First-principles data

r2SCAN run on rhombohedral Li4TaNb3O12 (space group R3), 600 K finished: phonon frequency at which cumulative κ_lat reaches 50% of the total = 78 cm^-1, phonon frequency at which cumulative κ_lat reaches 90% of the total = 288 cm^-1
r2SCAN run on stannite-type CuZn2GaSe4, 600 K finished: phonon frequency at which cumulative κ_lat reaches 50% of the total = 37 cm^-1, phonon frequency at which cumulative κ_lat reaches 90% of the total = 83 cm^-1